| Formula | Space group | System | Theory | Ionization potential [eV] |
|---|---|---|---|---|
| BaAg2SiSe2Te2 | C2 | (100) slab, 7.3 Å thin film | HISS | 6.12 |
| Sn4OF6 | P212121 | (001) slab, 8.0 Å thin film | LAK | 5.98 |
| RhPoBr | C2/m | two-dimensional crystal, 3-layer-thick film | optB88-vdW | 4.97 |
| Ga3AlPSb3 | - | (11-20)-oriented film, thickness: approx. 8 Å, indexing: ordered cell | DFT-r2SCAN | 5.08 |